methylated a-SiO2 slab modeling SiOCH, bearing 2.8 Si-CH3 groups and 1.4 OH groups per nm², reaction O-H* + Mo(NMe2)4 → O-Mo(NMe2)3* + HNMe2 (Mo(NMe2)4 = tetrakis(dimethylamido)molybdenum), 1.45 nm² cell by r2SCAN+rVV10 (remark: one patch of a glass that a learned potential made; the slab may have a lower form) => d(Mo–O) of the new bond in the product 1.94 Å
amorphous InGaZnO4 (cooled at 3 K/ps), O atom (bonded to 2 In, 1 Ga and 1 Zn; 2.88 Å from the defect) at interstitial H (charge -1; as H on metal; nearest metals Zn at 1.7 Å, In at 1.8 Å, In at 2.8 Å, Ga at 3.3 Å and Zn at 3.5 Å) by LAK on r2SCAN geometries (remark: such values missed their lab check; a learned potential made the glass; usually not the lowest form at this charge; the sign means little, as η is near 1) => electric quadrupole coupling constant C_Q of the O-17 nucleus 2.45 MHz
wurtzite Ga0.75Sc0.25N with O on 12.5% of the anion sites and compensating vacancies on 4.17% of the cation sites, stress-free, one quasi-random Ga34Sc12N42O6 cell by r²SCAN (remark: the same calculation in HSE06 missed its lab check) => theoretical energy gap (counting any defect levels) 2.5 eV
the aqueous cleavage of the Ge-O bond of Ge(OH)2F-OSiH3 (a cluster model of SiGe's oxide) by acid hydrolysis with H3O⁺, 3 further explicit waters, etchant at 1 mol/L, associative path by ωB97M-V/SMD//B3LYP-D4 (remark: this method missed its lab check; probably too high, as the hydronium must stay beside the bond) => E_elec(PC) rel. to isolated reactants -27.7 kJ/mol
cubic CoSi2 (Fm-3m) by r²SCAN (remark: not checked against measurements) => bulk ballistic conductance per unit area along [011] at 300 K 0.799 ×10¹⁵ S/m²
an isolated pair of neutral Ga and Pb atoms, lowest electronic state found, spin-unrestricted by scalar-relativistic r2SCAN => twice the total spin projection (2S_z) at 0.35 Å 3, twice the total spin projection (2S_z) at 0.45 Å 1, twice the total spin projection (2S_z) at 0.5 Å 1, twice the total spin projection (2S_z) at 0.6 Å 1, twice the total spin projection (2S_z) at 0.7 Å 1, twice the total spin projection (2S_z) at 0.8 Å 1
In2O3 in the amorphous state, In atom (bonded to 5 O; 3.99 Å from the defect) at an O vacancy holding one H (charge -1; as H on metal; the missing O was bonded to 3 In; nearest metals In at 1.4 Å, In at 1.9 Å, In at 2.3 Å, In at 3.1 Å and In at 3.8 Å) by r²SCAN (remark: not checked against measurements; a learned potential made the glass; metals trap two of the electrons, and in HSE06 such forms are almost never as stable as charge +1; without the cell's charged background, about 0.2 eV higher per unit of positive charge; with the core hole its sign may differ) => In 1s BE shift (initial state only) vs. mean In BE of the defect-free film -0.05 eV, initial-state contribution to the In 1s binding energy shift, referenced to the same atom with no defect present 0.03 eV
reaction Ti(N(CH3)2)(NH)* → Ti(N(CH3)2)N* + H* on N/Ti-terminated TiN(100) by rev-vdW-DF2 (remark: this method puts whole depositions too far uphill) => energy change of the surface reaction, each species adsorbed on its own 0.86 eV
hcp Ru(0001) / 7.2 C atoms per nm² / CsCl-type RuAl(110) junction, listed from the bottom up, matched at 15:8 surface cells, strained by up to 2%, close-packed rows parallel by r²SCAN (remark: this method missed its lab check; an idealized interface; it has moments that may be an artifact) => work of separation for the easiest cleavage plane 3.80 J m-2
orthorhombic TiSi2 (Fddd), O interstitial, most stable site, O next to 2 Si and 1 Ti by r²SCAN => d_min(O-Si) 1.75 Å, d_min(O-Ti) 1.94 Å, d(O–nearest ideal Si site) 1.44 Å
bare Si(100), with buckled dimers (p(2×2)), etch step CHF3(g) → CHF2 (on 1 Si) + F (on 1 Si) (CHF3 breaking its C-F bond), 1.18 nm² cell by HSE06-D3(BJ)//r2SCAN+rVV10 (remark: not checked against measurements; its electronic state is in doubt) => product energy relative to the isolated reactants, at the most favourable site found -2.64 eV
CH2NCH adsorbed on the Si-terminated (112) surface of tetragonal WSi2 by optB88-vdW//rev-vdW-DF2 (remark: the same calculation in rev-vdW-DF2 missed its lab check) => energy of formation from CH4(g), NH3(g) and H2(g) 2.21 eV